Calculated properties

With PBEsol on r2SCAN+rVV10 geometries, we obtain for TiO2:Ga (rutile, 2 Ga_Ti + 1 V_O in 8 f.u.) (most stable candidate in the search, (101) layer of P1 symmetry locked in plane to the IrO2 lattice, rutile prototype axes) (remark: not checked against measurements; for one orientation of the dopants) a ⟨Z*aa⟩ of Ga of 3.28 e, a mean Born effective charge Z*bb of Ga of 3.17 e, an average dynamical effective charge of gallium in the c direction of 3.99 e, a ⟨Z*aa⟩ of Ti of 6.00 e, a mean Born effective charge Z*bb of Ti of 5.69 e and an average dynamical effective charge of titanium in the c direction of 6.64 e.
With PBEsol on r2SCAN+rVV10 geometries, we obtain for perovskite SrTiO3 with 1 Ga for Ti and 1 Ta for Ti in 4 formula units (lowest arrangement found, stress-free, space group P4, pseudocubic axes a ≤ b ≤ c) (remark: not checked against measurements) a ⟨Z*aa⟩ of Ga of 4.23 e, a mean Born effective charge Z*bb of Ga of 4.23 e, an average dynamical effective charge of gallium in the c direction of 4.09 e, a ⟨Z*aa⟩ of Ti of 6.26 e, a mean Born effective charge Z*bb of Ti of 6.26 e and an average dynamical effective charge of titanium in the c direction of 6.87 e.
With PBEsol on r2SCAN+rVV10 geometries, we obtain for a rutile cell of 8 TiO2 formula units in which 1 Ga and 1 P occupy Ti sites (most stable of the configurations tested, unstressed, monoclinic Cm, axes as in ideal rutile with a ≤ b) (remark: not checked against measurements; functionals give different space groups) a ⟨Z*aa⟩ of Ga of 3.71 e, a mean Born effective charge Z*bb of Ga of 3.71 e, an average dynamical effective charge of gallium in the c direction of 4.14 e, a ⟨Z*aa⟩ of O of -2.64 e, a mean Born effective charge Z*bb of O of -2.64 e and an average dynamical effective charge of oxygen in the c direction of -3.28 e.